First-principles data

| Formula | Space group | Functional | Elastic stiffness constant C44 [GPa] | Elastic stiffness constant C55 [GPa] | Elastic stiffness constant C66 [GPa] | Elastic stiffness constant C14 [GPa] | Elastic stiffness constant C15 [GPa] | Elastic stiffness constant C16 [GPa] |
|---|---|---|---|---|---|---|---|---|
| C5H8LiNO4 | P1 | r2SCAN+rVV10 | 9.9 | 7.7 | 21.4 | -1.1 | -3.4 | 0.3 |